crystal; symmetry; theory; DOS near EF (about ±0.4 eV) [states/eV per atom]
Ca₃Cu₈Ga₃; P1̄; MS-PBEl; 0.400
Ti3ZnAl2; P4/mmm; r2SCAN; 0.845